Simulation summary

- tetragonal Ti₅NiGa₄ [P4/mmm, No. 123]: HISS calculated bandgap 0.00 eV
- tetragonal ZnO [I4cm, No. 108], Ga-for-Zn substitution, 1/16 substitution: DFT (PBEsol) calculated largest E_g near the Fermi energy 0.852 eV, calculated ε(lowest unoccupied) − ε(highest occupied) 0.000 eV [measured: ZnO (phase not stated): band gap 3.4 eV (intrinsic, undoped)]
- Ta2O5 [Pmmn], Al substituting for Ta, 25% Al: WC cell spin magnetic moment 2.001 μB, highest spin moment of any atom 0.616 μB
- La3Ga3Al [P-1], neutral Al-on-La antisite (next to 2 Al, 6 Ga and 4 La), 28-atom cell, from the pure elements: DFT (PBEsol) E_f 1.38 eV
- tetragonal FePt₄Pd₄ [I4/mmm, No. 139]: PET-OMat-S (machine-learned potential) V/N 15.1 Å³ per atom
- NiSn3 [P63/m]: BLYP density of states within about 0.2 eV of the Fermi energy 0.383 states/eV per atom
- trigonal InGaSSe [P3m1, No. 156], 2D form, number of layers: 4: HSE06+D3 (remark: doubtful) ionisation energy 6.08 eV
- trigonal CdZn₃S₃Se [P3m1, No. 156], neutral Zn antisite on the Cd site (next to 4 S), relative to the pure elements, supercell of 48 atoms: r2SCAN+D3(BJ) (remark: doubtful: it includes the strain energy of another functional's geometry) E_f -0.43 eV
- trigonal Y₃Ir₂NiAl₃ [P31m, No. 157], neutral Ir vacancy defect, relative to the pure elements, supercell of 27 atoms: DFT (PBEsol) E_f 1.76 eV
- rhombohedral CsYbS₂ [R-3m, No. 166], As-for-S substitution, 1/14 substitution: mBJ (remark: 4f moments left out) cell spin magnetic moment 1 μB, highest spin moment of any atom 0.373 μB
- zircon-type LuVO₄ [I4₁/amd, No. 141], Sr-for-Lu substitution, 1/6 substitution: r2SCAN meta-GGA cell spin magnetic moment 1 μB, highest spin moment of any atom 0.084 μB
- hexagonal Mn₂ZnC [P6₃/mmc, No. 194], neutral Zn vacancy defect, cell size N_atoms = 32: r2SCAN+rVV10 density of states within about 0.4 eV of the Fermi energy 0.436 states/eV per atom, spin polarisation of the electronic states near the Fermi level -44.35 %, cell spin magnetic moment 40.11 μB, highest spin moment of any atom 2.718 μB
- PuIr2 [Fd-3m], Hf substituting for Pu, 1 in 8: r2SCAN meta-GGA (remark: doubtful: it includes the strain energy of another functional's geometry) energy of substitution 0.00 eV
- trigonal Mg₃Cd₃S₄Te₂ [P3m1, No. 156], Bi-for-Te substitution (next to 1 Cd and 3 Mg), 1/8 substitution: r2SCAN meta-GGA (remark: doubtful: the moment doesn't fit the electron count, so bands are partly filled on this k-mesh) cell spin magnetic moment 0.779 μB, highest spin moment of any atom 0.274 μB
- Ca2MnRh3 [R-3m], neutral Rh-on-Mn antisite, 36-atom cell, from the pure elements: MACE-MPA-0 (machine-learned potential) E_f -0.34 eV
- monoclinic Au₄Ag₃Cd₂ [C2/m, No. 12]: r2SCAN meta-GGA D_calc 13.78 g cm⁻³, mean distance to the closest neighbouring atom 2.906 Å, cell length a 9.199 Å, unit-cell edge length b 4.203 Å, unit cell dimension c 8.750 Å, ∠(a, c) of the conventional cell 107.8 deg